First-principles data

orthorhombic TiBrI2 (space group Ama2), +3% uniaxial strain parallel to [010]
functional: PBEsol+SOC
maximum magnitude of the site-projected orbital moment: 0.024 μB

rhombohedral TiV2CrC4 (space group R3m), biaxially strained by +0.75% in the (0001) plane
functional: r²SCAN
electronic density of states near the Fermi level (within about 0.2 eV): 0.526 states/eV per atom
energy difference ΔE with respect to the unstrained lattice: 2.166 meV/atom
average in-plane stress (tensile positive): 4.720 GPa

WCoNi2Si5 (space group Imm2)
functional: SOGGA11
enthalpy of formation: -0.21 eV per atom

delafossite cuprous ferrite (space group R-3m)
functional: HSE
computed E_gap: 1.42 eV
observed: band gap 1.5 eV (delafossite)